Simulation summary

When a neutral As vacancy (next to 2 Al and 2 In) in InGa2AlAs4 (Pmm2) (32-atom supercell, elemental reference states) is calculated with SevenNet-0 (machine-learned potential), the E_f is 2.20 eV.